Formula	Symmetry	Method	Remark	Mixing enthalpy with respect to P2/m YSc5N6 and P2/m YAl5N6 [meV/atom]
YSc2Al3N6	P2/m	PET-MAD-S 1.6+D3(BJ) (machine-learned potential)	doubtful: the cell and its end members may not have kept one structure	162.4